monoclinic VPtGe [P2₁/m, #11] by HSE06 hybrid DFT -> near-Fermi-level density of states (DOS, window half-width ≈ 0.2 eV) 0.327 states/eV per atom, VRH shear modulus G 90.75 GPa, VRH-averaged elastic modulus E 238.0 GPa, VRH Poisson's ratio 0.311, speed of sound (longitudinal, polycrystalline) 5.184 km/s, transverse wave speed c_T in a polycrystalline solid 2.712 km/s
rhombohedral CaYSeS [R3m, #160], shear strain of +3.6% between the [0001] and [1-100] directions by DFT-LDA -> near-Fermi-level density of states (DOS, window half-width ≈ 0.2 eV) 0.336 states/eV per atom, average v_F 6.483 10⁵ m/s, strain energy 6.339 meV atom⁻¹, shear component of the stress tensor 2.607 GPa
orthorhombic Ti₂WAl₃ [Cmmm, #65] by DFT (PBEsol) (remark: doubtful: the average over energy may be far from the value at the Fermi level itself, and can even change the other way) -> near-Fermi-level density of states (DOS, window half-width ≈ 0.2 eV) 0.648 states/eV per atom
Ru2Si3 [P63/mmc] by r2SCAN meta-GGA -> near-Fermi-level density of states (DOS, window half-width ≈ 0.2 eV) 0.500 states/eV per atom
trigonal TaV₄CN₄ [P3m1, #156] by AM05 -> near-Fermi-level density of states (DOS, window half-width ≈ 0.2 eV) 0.430 states/eV per atom
monoclinic Ga₂Al₂N₃P [Cm, #8] by DFT-LDA -> near-Fermi-level density of states (DOS, window half-width ≈ 0.2 eV) 0.035 states/eV per atom
hexagonal La₃Rh₂In₃ [P-62m, #189], keeping the Sc₃Rh₂In₃ lattice by WC -> near-Fermi-level density of states (DOS, window half-width ≈ 0.2 eV) 0.726 states/eV per atom
tetragonal Ge₂N₂O [I4/mmm, #139] by DFT-LDA -> near-Fermi-level density of states (DOS, window half-width ≈ 0.2 eV) 0.146 states/eV per atom
cubic ScZrZn₂ [Fm-3m, #225] by HSE06 hybrid DFT -> near-Fermi-level density of states (DOS, window half-width ≈ 0.2 eV) 0.602 states/eV per atom, average v_F 3.546 10⁵ m/s, VRH shear modulus G 53.49 GPa, VRH-averaged elastic modulus E 134.8 GPa, elastic stiffness coefficient c11 129.6 GPa, elastic stiffness coefficient c12 75.94 GPa
hexagonal BaLaZn₄ [P6/mmm, #191] by DFT (PBEsol) -> near-Fermi-level density of states (DOS, window half-width ≈ 0.2 eV) 0.876 states/eV per atom, Drude plasma energy ħω_p averaged over directions 3.849 eV, unscreened plasma energy in the basal plane 4.521 eV, free-carrier plasma energy in the c direction 1.888 eV, product of resistivity and electron mean free path, averaged over directions 13.49 10⁻¹⁶ Ω m², basal-plane resistivity scaling figure of merit (ρ_0λ) 10.24 10⁻¹⁶ Ω m²
rhombohedral Nb₂InC [R-3m, #166], keeping the Zr₂InC lattice by HSE06 hybrid DFT -> near-Fermi-level density of states (DOS, window half-width ≈ 0.2 eV) 0.592 states/eV per atom, average v_F 4.323 10⁵ m/s
tetragonal Sr₂Ir₂InSi [P4mm, #99] by WC -> near-Fermi-level density of states (DOS, window half-width ≈ 0.2 eV) 0.491 states/eV per atom
hcp Cd by r2SCAN+SOC -> near-Fermi-level density of states (DOS, window half-width ≈ 0.2 eV) 0.201 states/eV per atom, average v_F 14.93 10⁵ m/s
DyTi2Co2 [I4/mmm], +1.5% uniaxial strain along [100] by r2SCAN meta-GGA -> near-Fermi-level density of states (DOS, window half-width ≈ 0.2 eV) 1.071 states/eV per atom, DOS spin polarization near E_F -39.85 %, largest atomic spin magnetic moment 4.783 μB, uniaxial stress σ (positive in tension) 2.175 GPa
tetragonal RuPt [P4/mmm, #123] by DFT (PBEsol) -> near-Fermi-level density of states (DOS, window half-width ≈ 0.2 eV) 1.368 states/eV per atom, average v_F 4.896 10⁵ m/s
Heusler Co₂MnGa [Fm-3m, #225], +2% (111) biaxial strain by TPSS -> near-Fermi-level density of states (DOS, window half-width ≈ 0.2 eV) 0.616 states/eV per atom, average v_F 1.953 10⁵ m/s, DOS spin polarization near E_F 60.95 %, largest atomic spin magnetic moment 2.741 μB [observed: unstrained Co2MnGa (L21, Fm-3m): ordered moment = 3 μB (for Mn)]
cubic Rh₂CuGe [Fm-3m, #225] by optB86b-vdW -> near-Fermi-level density of states (DOS, window half-width ≈ 0.2 eV) 0.392 states/eV per atom, average v_F 5.116 10⁵ m/s
tetragonal MnPbAl₂ [I4/mmm, #139], keeping the MnGaAl₂ lattice by r2SCAN meta-GGA -> near-Fermi-level density of states (DOS, window half-width ≈ 0.2 eV) 0.257 states/eV per atom, average v_F 7.987 10⁵ m/s, DOS spin polarization near E_F 34.41 %, largest atomic spin magnetic moment 2.940 μB
IrPt2Al2 [P-3m1], at 20 GPa by r2SCAN meta-GGA -> near-Fermi-level density of states (DOS, window half-width ≈ 0.2 eV) 0.204 states/eV per atom
rhombohedral TiTa₄ [R-3m, #166], -3.6% equibiaxial strain in (0001), other strain components zero by PBEsol+SOC -> near-Fermi-level density of states (DOS, window half-width ≈ 0.2 eV) 1.504 states/eV per atom
tetragonal Hf₄PtPd [P4/mmm, #123], ε = +2.4% along [001], all other strain components zero by DFT-LDA -> near-Fermi-level density of states (DOS, window half-width ≈ 0.2 eV) 0.612 states/eV per atom
α-SnO [P4/nmm], -2% uniaxial strain along [110] by r2SCAN meta-GGA -> near-Fermi-level density of states (DOS, window half-width ≈ 0.2 eV) 0.037 states/eV per atom
rhombohedral ScTiN₂ [R-3m, #166] by r2SCAN meta-GGA -> near-Fermi-level density of states (DOS, window half-width ≈ 0.2 eV) 0.322 states/eV per atom, average v_F 5.815 10⁵ m/s, Drude plasma energy ħω_p averaged over directions 5.712 eV, unscreened plasma energy in the basal plane 5.767 eV, free-carrier plasma energy in the c direction 5.601 eV, product of resistivity and electron mean free path, averaged over directions 9.736 10⁻¹⁶ Ω m²
orthorhombic CoIrGe₂ [Pmn2₁, #31], +1% strain applied along the [010] axis by DFT (PBEsol) -> near-Fermi-level density of states (DOS, window half-width ≈ 0.2 eV) 0.761 states/eV per atom, strain energy 0.505 meV atom⁻¹, uniaxial stress σ (positive in tension) 1.173 GPa